{"compound": "LaSi3Ti", "space_group": "P63/mmc", "method": "DFT-r2SCAN", "intrinsic resistivity at 300 K [μΩ·cm]": 23.8}
{"compound": "NVW", "space_group": "C2/m", "method": "DFT-PBEsol", "intrinsic resistivity at 300 K [μΩ·cm]": 39.0}
{"compound": "Hf3ZrCN3", "space_group": "P4/mmm", "method": "DFT-r2SCAN", "intrinsic resistivity at 300 K [μΩ·cm]": 18.6}
{"compound": "Cu", "space_group": "R-3m", "method": "DFT-r2SCAN", "intrinsic resistivity at 300 K [μΩ·cm]": 1.9, "lab value": "Cu (Fm-3m): resistivity 1.724 μΩ cm (293 K, drawn)"}
{"compound": "Al2La2Se", "space_group": "R-3m", "method": "DFT-PBEsol", "intrinsic resistivity at 300 K [μΩ·cm]": 42.1}
{"compound": "CNTaZr2", "space_group": "C2", "system": "fixed Zr2VCN cell", "method": "DFT-PBEsol", "intrinsic resistivity at 300 K [μΩ·cm]": 33.5}
{"compound": "Au2Cu", "space_group": "I4/mmm", "method": "DFT-r2SCAN", "intrinsic resistivity at 300 K [μΩ·cm]": 3.4}
{"compound": "tetragonal Ni3Ta", "method": "DFT-PBEsol", "intrinsic resistivity at 300 K [μΩ·cm]": 9.5}
{"compound": "In3NiPd", "space_group": "P3m1", "method": "DFT-r2SCAN", "intrinsic resistivity at 300 K [μΩ·cm]": 8.1}
{"compound": "AuPt", "space_group": "Pmmn", "method": "DFT-r2SCAN", "intrinsic resistivity at 300 K [μΩ·cm]": 11.0, "lab value": "Au0.5Pt0.5 (alloy): resistivity 43.5 μΩ cm (quenched single-phase solid solution, approximate maximum near 50% Au)"}
{"compound": "BaLa3", "space_group": "P4/mmm", "method": "DFT-PBEsol", "intrinsic resistivity at 300 K [μΩ·cm]": 78.0}
{"compound": "CHf3N3Ti", "space_group": "Immm", "method": "DFT-PBEsol", "intrinsic resistivity at 300 K [μΩ·cm]": 15.6}